DFT results

Q: What does PET-MAD-S 1.6 (machine-learned potential) give for CN₄Si₂ (Aea2) (-2.4% [100] uniaxial strain)?
A: The lowest zone-center optical phonon frequency (negative if imaginary) is 107.6 cm⁻¹.

Q: What does DFT (PBEsol) give for YAgAuIn (I-4m2)?
A: The mean atomic volume is 20.3 A^3/atom.

Q: What does DFT (r2SCAN) give for AlGa₂LuO₆ (R3̄) (remark: without LO-TO splitting)?
A: The highest Γ-point phonon frequency is 699 cm⁻¹.

Task: estimate the DFT (r2SCAN) result for KSe₃Sn (P1̄).
Answer: one-third of the trace of the high-frequency dielectric tensor 5.817 and directionally averaged long-wavelength refractive index 2.412

Q: What does PBEsol+D3 give for Ag₂BaSe₄Si (I222)?
A: The calculated energy band gap is 0.23 eV.
As measured, Ag2BaSe4Si (tetragonal, I-42m) has a band gap of 1.83 eV.

Task: estimate the DFT (r2SCAN) result for Zn5SeTe4 (I-4m2).
Answer: lowest zone-center optical phonon frequency (negative if imaginary) 44.54 cm⁻¹, mean κ_lat (T = 300 K) 11.53 W m⁻¹ K⁻¹, κL (⊥ c, 300 K) 12.79 W m⁻¹ K⁻¹ and average lattice thermal conductivity of the isotopically pure crystal at 300 K 11.93 W m⁻¹ K⁻¹

Q: What does hybrid DFT (HSE06) give for AgLiS (Cmme)?
A: The lattice constant a is 6.015 Å, the lattice parameter b is 6.468 Å, the c is 5.972 Å, the calculated density is 4.199 g/cm³ and the ⟨dNN⟩ is 2.421 Å.

Q: What does PET-OMAD-S (machine-learned potential) give for Zn3STe2 (P-3m1)?
A: The B0 is 71 GPa.